Compound & Case & Method & Remark & Shortest distance from the molecule's C to the surface's Cu [Å] & Height of the precursor's Ru relative to the undisturbed layer's topmost non-H atom [Å] & net QTAIM (Bader) charge of the adsorbed species [e] \\
\hline
clean Cu(111) & tricarbonyl(trimethylenemethane)ruthenium adsorbed on a full inhibitor layer of pivalic acid (bound by tBuCOOH → C5H9O2* + ½ H2; 3.4 per nm²), less one molecule per cell,, 1.48 nm² supercell & r2SCAN+rVV10 & the inhibitors move aside, over an unknown barrier & 2.09 & -2.5 & -0.54 \\